At the DFT-r2SCAN level, an aluminum–nitrogen defect pair (Al_Hf–N_O) in polar orthorhombic hafnium oxide in #29 (charge +3, at a 3-fold site of O, C1 symmetry, atom: the defect's N, with 2 O and 1 Al as neighbours) shows an on-site IFC along the stiffest principal axis (rest of the lattice fixed) of 45.6 eV/Å², a self-force constant along the middle principal axis with the rest of the lattice frozen of 29.3 eV/Å² and an on-site force constant along the softest direction (all other atoms fixed) of 9.06 eV/Å².